DFT results

an SnS-type monolayer of GeTe (lowest form kept from a search in a 2×2 cell, on the polar form's lattice, space group Pmn21) was studied in r2SCAN+rVV10 (remark: not checked against measurements; only roughly relaxed, and may have returned to the polar or another known form), where its size of the electrostatic potential jump across it equals 0.00 V and its thickness d (outermost atomic plane to outermost atomic plane) equals 2.94 Å. Within r2SCAN+rVV10, Janus monolayer Si₂SeTe of SnS type with Si–Se in the top sublayer and Si–Te in the bottom sublayer (lowest form kept from a search in a 3×1 cell, on the polar form's lattice, space group Pm) (remark: not checked against measurements; only roughly relaxed, and may have returned to the polar or another known form) is found to have a size of the electrostatic potential jump across it of 0.28 V and a thickness d (outermost atomic plane to outermost atomic plane) of 4.68 Å.